Formula, System, Functional, Result
"ATS-AlPO₄ (310 K, 0.7 bar)", pure Xe, VASP (rev-vdW-DF2), isosteric heat q_st 23.1 kJ mol⁻¹; barrier to molecular transport through the crystal 1.81 RT
"ATS-SiO₂ (314 K, 3 bar)", pure-component SF₆, our DFT code (r²SCAN-D4), isosteric heat q_st 38.6 kJ mol⁻¹